First-principles data

defect complex V_O + 2 H near the heterointerface of an amorphous Al2O3 film on amorphous InGa3Zn2O8, depth in a-InGa3Zn2O8 = 1.1 Å, relative to interface 1 | TASK (remark: one site in one model; a metastable level in HSE06; the glass itself may hold the carrier; the same calculation in HSE06 missed its lab check) | transition level above valence band of amorphous InGa3Zn2O8 (+1/0): 0.56 eV
interstitial H near the interface of amorphous HfO2 on amorphous InGa3Zn2O8, 3.8 Å into the amorphous HfO2 from interface 2, bonded to 1 O at charge +1, bonded to 3 Hf at charge -1 | TASK (remark: one site in one model; one charge is only metastable; includes a wider rearrangement of the stack; the same calculation in HSE06 missed its lab check) | transition level above valence band of amorphous InGa3Zn2O8 (+1/-1): 2.94 eV